[harmonic transition-state theory on r2SCAN+rVV10//rev-vdW-DF2] reaction WF6* + Al* → WF5* + AlF* on the W(110) surface (remark: the same calculation in rev-vdW-DF2 missed its lab check on barriers; an adsorbed state has a lower form, perhaps behind a barrier; the saddle is only one stage's, and another may be higher; DFT didn't follow the whole path): log10 of the forward rate constant in s⁻¹ (200 °C, per site at unit coverages) = 8.4, log10 of the forward rate constant in s⁻¹ (300 °C, per site at unit coverages) = 9.2, log10 of the forward rate constant in s⁻¹ (400 °C, per site at unit coverages) = 9.7